r2SCAN+U gives Mn3O4Sr (space group #11) a volume per atom of 15 Å3/atom. r2SCAN+rVV10 gives Ag2BrITe4 (space group #5) a volume per atom of 34 Å3/atom. DFT (PBE) predicts that L21 AlPd2Sc has a volume per atom of 16 Å3/atom. hybrid DFT (HSE06) gives F6MgSn2 (space group #14) a calculated Eg (direct) of 5.05 eV. DFT (r2SCAN) gives BaCu2Pd4O8 (space group Cmmm) a volume per atom of 13 Å3/atom. r2SCAN+rVV10 gives Br3Tc (space group #148) a theoretical density of 5.28 g/cc, a decomposition energy (negative if stable) of 26 meV/atom and a cohesive energy of 3.28 eV/atom. DFT (r2SCAN) gives TaNiP (space group Pnma) a volume per atom of 13 Å3/atom. DFT (r2SCAN) gives C2LiMn6Zn (space group #44) a total magnetic moment per atom of 0.0 μB per atom. r2SCAN+U+rVV10 predicts that CaO4Ti2 (space group #63) has an enthalpy of formation of -3.3 eV/atom. DFT (r2SCAN) gives B2NaO6Os (space group #4) a theoretical density of 4.70 g/cc, a decomposition energy (negative if stable) of 32 meV/atom and a cohesive energy of 5.86 eV/atom. DFT (r2SCAN) gives B4CeCo4 (space group #137) a total magnetic moment per atom of 0.0 μB per atom. r2SCAN+rVV10 predicts that CsRbMn2H6 (space group Fm-3m) has a largest atomic magnetic moment of 3.91 μ_B, a magnetization of 0.00 T and an energy gain of the FM state over the most stable alternative spin configuration of -82 meV per magnetic atom.